Calculated properties

1. trigonal ordered Sc2Co3In0.5Ga0.5 (space group P-3m1, trigonal): SOGGA mixing enthalpy with respect to P63/mmc Sc2Co3Ga and P63/mmc Sc2Co3In 7.550 meV/atom